DFT results

tetragonal Ga2Pt2Ca in I4/mmm / PBEsol / E_f: -0.81 eV/atom
orthorhombic PbTlSCl in Cmc2_1 / r2SCAN / E_f: -0.90 eV/atom